Q: What does optB88-vdW//rev-vdW-DF2 give for the reaction Mo(PhEt)2* → Mo(cyclo[C(CHCH3)CHCHCHCHCH])(PhEt)* + H* on Mo(110) precovered with 9.1 O per nm² (1.75 nm² cell, PhEt: ethylbenzene) (remark: the same calculation in rev-vdW-DF2 missed its lab check on clean surfaces' barriers)?
A: The reverse activation barrier from the separately adsorbed products is 2.34 eV.

Q: What does r2SCAN+rVV10//rev-vdW-DF2 give for the surface reaction CH3CH2OH_ads → CH3CHOH_ads + H_ads on Rh(111) with 9.9 × 10¹⁴ cm⁻² of preadsorbed CO (1.01 nm² cell) (remark: the same calculation in rev-vdW-DF2 missed its lab check on clean surfaces' barriers; includes a transfer of charge that depends on the cell, and is probably overstated; the barrier may be too high, as the path starts above the reactants' lowest state; the barrier may be too low, as DFT didn't follow the whole path; the slab's lower magnetic state isn't used)?
A: The reverse activation barrier from the separately adsorbed products is 0.62 eV.

Task: estimate the RPBE//rev-vdW-DF2 result for the reaction CuI* → Cu* + I* on Al-terminated θ-CuAl2(001) precovered with 10.9 Al per nm² (1.46 nm² cell) (remark: the saddle has no imaginary mode on a rigid slab).
Answer: reverse activation barrier from the separately adsorbed products 0.49 eV, apparent activation barrier, referenced to the gas-phase reactant -2.69 eV and E_TS(covered) − E_TS(clean), both relative to the gas phase -0.56 eV

Q: What does RPBE//rev-vdW-DF2 give for the reaction MoO2Cl2* → MoO2Cl* + Cl* on Si-terminated tetragonal MoSi2(112) precovered with 12.1 O per nm² (1.24 nm² cell) (remark: the surface itself rearranges; the layer rearranges into a higher form than its reference, and a lower one may exist; the layer has a lower arrangement that the search missed; the saddle has no imaginary mode on a rigid slab; may include a further rebuilding of the surface; DFT didn't follow the whole path)?
A: The reverse activation barrier from the separately adsorbed products is 1.78 eV.

Q: What does rev-vdW-DF2 give for dissociation of adsorbed Si2H6 into 2 adsorbed SiH3 on Ru(0001) at a Si precoverage of 11.8 nm⁻² (1.02 nm² cell) (remark: this method missed its lab check on clean surfaces' barriers; the surface itself rearranges; the layer rearranges into a lower form than its reference; the layer has a lower arrangement that the search missed; a lower path, on which other bonds change too, may exist)?
A: The reverse activation barrier from the separately adsorbed products is 2.40 eV.